DFT results

compound & system & functional & remark & result \\
\hline
SiH4 adsorbed on amorphous Al2O3 with 7.2 F per nm² & coverage 0.90 per nm², intact & r2SCAN+rVV10 & one small patch, and a learned potential made the glass; the surface is metastable, as it has a lower form & E_def(surface) 0.10 eV; adsorbate deformation energy 0.05 eV; interaction energy of adsorbate and substrate frozen in their adsorbed geometries -0.60 eV; E_ads,nl (nonlocal dispersion part of the adsorption energy) -0.15 eV; change in zero-point energy upon adsorption 0.07 eV; highest-frequency harmonic mode of the adsorbate 2298 cm-1 \\
adsorbed GeI4 on alpha-cristobalite SiO2(101), 4.9 single SiOH/nm² & coverage 0.61 per nm², intact & r2SCAN+rVV10 & - & E_def(surface) 0.13 eV; adsorbate deformation energy 0.02 eV; interaction energy of adsorbate and substrate frozen in their adsorbed geometries -0.82 eV; E_ads,nl (nonlocal dispersion part of the adsorption energy) -0.42 eV; change in zero-point energy upon adsorption 0.01 eV; highest-frequency harmonic mode of the adsorbate 266 cm-1 \\
Hf(OiPr)4 adsorbed on Si(100)-(2×1), with one H on each dimer atom & coverage 0.42 per nm², intact & r2SCAN+rVV10 & - & E_def(surface) 0.01 eV; adsorbate deformation energy 0.03 eV; interaction energy of adsorbate and substrate frozen in their adsorbed geometries -0.79 eV; E_ads,nl (nonlocal dispersion part of the adsorption energy) -0.62 eV \\
SiMe2(NMe2)2 adsorbed on bare Ru(0001) & coverage 0.99 per nm², intact & r2SCAN+rVV10 & - & E_def(surface) 0.17 eV; adsorbate deformation energy 0.74 eV; interaction energy of adsorbate and substrate frozen in their adsorbed geometries -2.98 eV; E_ads,nl (nonlocal dispersion part of the adsorption energy) -1.06 eV \\
C2H4 on hydroxylated monoclinic HfO2(-111) with 2.3 terminal and 2.3 bridging OH per nm² & coverage 0.76 per nm², intact & r2SCAN+rVV10 & - & E_def(surface) 0.07 eV; adsorbate deformation energy 0.01 eV; interaction energy of adsorbate and substrate frozen in their adsorbed geometries -0.65 eV; E_ads,nl (nonlocal dispersion part of the adsorption energy) -0.23 eV; change in zero-point energy upon adsorption 0.06 eV; highest-frequency harmonic mode of the adsorbate 3243 cm-1 \\
O* on a-InGaZnO4, OH density 6.9 nm⁻² & coverage 0.86 per nm² & r2SCAN+rVV10 & one small patch, and a learned potential made the glass; the surface is metastable, as it has a lower form; a bond of the surface opens & E_def(surface) 1.44 eV; interaction energy of adsorbate and substrate frozen in their adsorbed geometries -3.72 eV; E_ads,nl (nonlocal dispersion part of the adsorption energy) -0.09 eV; change in zero-point energy upon adsorption 0.09 eV; highest-frequency harmonic mode of the adsorbate 864 cm-1 \\
SiMe2(NMe2)2 adsorbed on Si0.5Ge0.5(100), with OH on each dimer's Si and H on its Ge, on alternate sides of the row & coverage 0.82 per nm², intact & r2SCAN+rVV10 & one random arrangement of the alloy & E_def(surface) 0.16 eV; adsorbate deformation energy 0.08 eV; interaction energy of adsorbate and substrate frozen in their adsorbed geometries -1.13 eV; E_ads,nl (nonlocal dispersion part of the adsorption energy) -0.40 eV \\
Sn(NMe2)4 adsorbed on bare anatase TiO2(101) & coverage 0.52 per nm², intact & r2SCAN+rVV10 & - & E_def(surface) 0.63 eV; adsorbate deformation energy 0.83 eV; interaction energy of adsorbate and substrate frozen in their adsorbed geometries -3.96 eV; E_ads,nl (nonlocal dispersion part of the adsorption energy) -0.93 eV \\
TaCl5/Ge(100)-(2×1)-H (one H bonded to each dimer atom) & coverage 0.78 per nm², intact & r2SCAN+rVV10 & - & E_def(surface) 0.11 eV; adsorbate deformation energy 0.21 eV; interaction energy of adsorbate and substrate frozen in their adsorbed geometries -1.15 eV; E_ads,nl (nonlocal dispersion part of the adsorption energy) -0.45 eV; change in zero-point energy upon adsorption 0.01 eV; highest-frequency harmonic mode of the adsorbate 399 cm-1 \\
SiMe3(NMe2) adsorbed on a free monolayer of h-BN & coverage 0.74 per nm², intact & r2SCAN+rVV10 & - & E_def(surface) 0.00 eV; adsorbate deformation energy 0.01 eV; interaction energy of adsorbate and substrate frozen in their adsorbed geometries -0.51 eV; E_ads,nl (nonlocal dispersion part of the adsorption energy) -0.34 eV \\
XeF2 on hydroxylated bixbyite Y2O3(111) with 3.1 bridging OH per nm² & coverage 0.52 per nm², intact & r2SCAN+rVV10 & at best metastable, as a reacted form is lower in r2SCAN+rVV10 & E_def(surface) 0.09 eV; adsorbate deformation energy 0.06 eV; interaction energy of adsorbate and substrate frozen in their adsorbed geometries -0.85 eV; E_ads,nl (nonlocal dispersion part of the adsorption energy) -0.26 eV; change in zero-point energy upon adsorption 0.01 eV; highest-frequency harmonic mode of the adsorbate 517 cm-1 \\
SiMe2(NMe2)2 adsorbed on β-Si3N4(0001) with 6.0 OH and 6.0 NH per nm² & coverage 0.67 per nm², intact & r2SCAN+rVV10 & the surface is metastable, as it has a lower form & E_def(surface) 0.45 eV; adsorbate deformation energy 0.16 eV; interaction energy of adsorbate and substrate frozen in their adsorbed geometries -1.60 eV; E_ads,nl (nonlocal dispersion part of the adsorption energy) -0.48 eV \\
BuOH adsorbed on bare α-MoO3(010) & coverage 0.77 per nm², intact & r2SCAN+rVV10 & - & E_def(surface) 0.09 eV; adsorbate deformation energy 0.02 eV; interaction energy of adsorbate and substrate frozen in their adsorbed geometries -0.65 eV; E_ads,nl (nonlocal dispersion part of the adsorption energy) -0.32 eV \\
N2H4 adsorbed on bare cubic TaN(100), distorted & coverage 0.65 per nm², intact & r2SCAN+rVV10 & the thin slab distorts; the surface is metastable, as it has a lower form & E_def(surface) 0.25 eV; adsorbate deformation energy 0.18 eV; interaction energy of adsorbate and substrate frozen in their adsorbed geometries -2.28 eV; E_ads,nl (nonlocal dispersion part of the adsorption energy) -0.32 eV; change in zero-point energy upon adsorption 0.10 eV; highest-frequency harmonic mode of the adsorbate 3465 cm-1 \\
bis(N,N'-diisopropylacetamidinato)iron adsorbed on bare Cu(111) & coverage 0.67 per nm², intact & r2SCAN+rVV10 & partly dissociated, with a bond stretched by over 18% & E_def(surface) 0.27 eV; adsorbate deformation energy 3.01 eV; interaction energy of adsorbate and substrate frozen in their adsorbed geometries -5.35 eV; E_ads,nl (nonlocal dispersion part of the adsorption energy) -1.65 eV \\
tBuCOOH adsorbed on amorphous Si2N2O with 1.7 NH2, 3.4 OH and 3.4 NH per nm² & coverage 0.85 per nm², intact & r2SCAN+rVV10 & one small patch, and a learned potential made the glass; the surface is metastable, as it has a lower form & E_def(surface) 0.14 eV; adsorbate deformation energy 0.14 eV; interaction energy of adsorbate and substrate frozen in their adsorbed geometries -1.43 eV; E_ads,nl (nonlocal dispersion part of the adsorption energy) -0.34 eV \\
NMe3 adsorbed on a free monolayer of MoS2 & coverage 0.72 per nm², intact & r2SCAN+rVV10 & - & E_def(surface) 0.00 eV; adsorbate deformation energy 0.00 eV; interaction energy of adsorbate and substrate frozen in their adsorbed geometries -0.48 eV; E_ads,nl (nonlocal dispersion part of the adsorption energy) -0.30 eV \\
acetone adsorbed on bare Cu2O(111) & coverage 0.81 per nm², intact & r2SCAN+rVV10 & - & E_def(surface) 0.44 eV; adsorbate deformation energy 0.09 eV; interaction energy of adsorbate and substrate frozen in their adsorbed geometries -1.84 eV; E_ads,nl (nonlocal dispersion part of the adsorption energy) -0.27 eV \\
acetylacetone (enol) adsorbed on bare C54-TiSi2(001) & coverage 0.64 per nm², intact & r2SCAN+rVV10 & the thin slab distorts; the surface is metastable, as it has a lower form & E_def(surface) 0.39 eV; adsorbate deformation energy 4.86 eV; interaction energy of adsorbate and substrate frozen in their adsorbed geometries -7.69 eV; E_ads,nl (nonlocal dispersion part of the adsorption energy) -0.49 eV \\
H2O adsorbed on GaN(0001), with H on three in four of the top Ga atoms & coverage 0.95 per nm², intact & r2SCAN+rVV10 & the slab has an unscreened polarization field & E_def(surface) 0.17 eV; adsorbate deformation energy 0.02 eV; interaction energy of adsorbate and substrate frozen in their adsorbed geometries -1.60 eV; E_ads,nl (nonlocal dispersion part of the adsorption energy) -0.14 eV; change in zero-point energy upon adsorption 0.10 eV; highest-frequency harmonic mode of the adsorbate 3680 cm-1 \\
H2O2 on O-terminated TiN(111), with a full O layer occupying the next N layer's sites & coverage 1.08 per nm², intact & r2SCAN+rVV10 & an idealized termination; at best metastable, as a reacted form is lower in r2SCAN+rVV10 & E_def(surface) 0.41 eV; adsorbate deformation energy 0.03 eV; interaction energy of adsorbate and substrate frozen in their adsorbed geometries -0.83 eV; E_ads,nl (nonlocal dispersion part of the adsorption energy) -0.16 eV; change in zero-point energy upon adsorption 0.08 eV; highest-frequency harmonic mode of the adsorbate 3689 cm-1 \\
SiHMe3 adsorbed on bare Ti(0001) & coverage 0.84 per nm², intact & r2SCAN+rVV10 & the slab's magnetism is unchecked; the slab's magnetism is probably much exaggerated; at best metastable, as a reacted form is lower in r2SCAN+rVV10 & E_def(surface) 0.01 eV; adsorbate deformation energy 0.14 eV; interaction energy of adsorbate and substrate frozen in their adsorbed geometries -0.91 eV; E_ads,nl (nonlocal dispersion part of the adsorption energy) -0.39 eV \\